Computed values

Ni9Pt2Mn (P-3m1, #164) by DFT (PBEsol) -> a 5.053 angstrom, lattice parameter c 6.195 angstrom, density ρ 11.80 g/cc, mean NN distance 2.507 angstrom
MoSSe (P3m1, #156), -0.75% biaxial strain in the (0001) plane by GFN1-xTB (tight binding) (remark: doubtful: it relaxed to a cell whose proportions differ from the given one's by over 8%) -> CBM effective mass 0.81 m0
NbTaNa2O6 (R-3, #148) by DFT (PBE) (remark: doubtful) -> directional harmonic mean hole mass ⟨1/mh*⟩⁻¹ 3.567 m0
MoW2NbS8 (Imm2, #44) by PBE+D3(BJ) -> theoretical energy band gap 0.00 eV